Simulation summary

- MoHOCl$_3$* dissociation to MoOCl$_3$* + H* at the (110) surface of molybdenum: RPBE//rev-vdW-DF2 (remark: this method puts whole depositions too far uphill) reaction energy with each species adsorbed separately -0.31 eV
- clean Ru(0001), reaction Ru(dmpd)2 → C14H21Ru* + H* (by C-H scission; Ru(dmpd)2 = bis(2,4-dimethylpentadienyl)ruthenium) at a full inhibitor layer of acetic acid (bound by AcOH → C2H3O2* + ½ H2; 7.6 per nm²), less one molecule per cell,, 1.57 nm² periodic slab model: optB88-vdW//r²SCAN+rVV10 (remark: not checked against measurements; a product has no bond to the surface, and might desorb) reaction energy with the products still adsorbed, referenced to the separated reactants 0.43 eV